Simulation summary

| formula | system | functional | remark | formation energy at the electrode's Fermi level (against N2 molecules) [eV] |
|---|---|---|---|---|
| N vacancy in a stack of amorphous HfO2 and amorphous SiO2 between TiN(001) electrodes with 1.7 more O per nm² | in the electrode's outer plane at interface 1 (with the amorphous HfO2), at a site bonded to 5 Ti, 8.6×10¹³ per cm² | LAK | one site in one model; not checked against measurements | 2.94 |